{"formula": "w-aluminum nitride", "case": "titanium-on-aluminum substitution neighboring an yttrium-on-aluminum substitution, charge -1, spin 1, about Cs symmetry, nucleus: N with 2 Al at 1.81 Å, 1 Y at 2.12 Å and 1 Ti at 2.18 Å, 2.18 Å from the atom with the most spin", "xc": "HSE06", "isotropic part of the nitrogen-14 hyperfine tensor [MHz]": -2.90, "dipolar hyperfine coupling T of ¹⁴N (A∥ = A_iso + 2T) [MHz]": -0.52, "quadrupolar coupling constant C_Q for nitrogen-14 [MHz]": -1.29, "η_EFG": 0.27, "spin density integrated over the atom's Voronoi cell [electrons]": 0.054, "s-projected spin magnetization within the atom's PAW sphere [electrons]": -0.002}